* lead iron titanium oxide (PbFe2TiO6) in No. 146: PBE0 magnetization M 0.00 Bohr magnetons per atom
* manganese bismuth chloride (Mn2BiCl) in No. 99: HSEsol magnetization M 0.00 Bohr magnetons per atom
* intermetallic PdCuNiSn in No. 216, in the AgCuNiSn lattice: DFT (PBEsol) magnetization M 0.00 Bohr magnetons per atom
* gold bismuth chromium oxide (AuBiCr2O6) in No. 25: DFT (PBEsol) magnetization M 0.40 Bohr magnetons per atom
* cubic perovskite KMnF3 in Pm-3m, on the lattice of RbMnF3: DFT (PBEsol) magnetization M 0.00 Bohr magnetons per atom
* Pb2SbVO6 in No. 25: HSE06 hybrid DFT magnetization M 0.13 Bohr magnetons per atom
* cubic FeBiO3: PW91 magnetization M 0.58 Bohr magnetons per atom [experimental value: FeBiO3 (perovskite): saturation moment per atom 0.01 μB (in a saturating field, 5 K, weak ferromagnetism of canted antiferromagnet, epitaxial film, SQUID magnetometry)]
* vanadium tin selenide (VSnSe4) in No. 164, (0001) plane strained biaxially by +1.5%: PBE+D3(BJ) magnetization M 0.19 Bohr magnetons per atom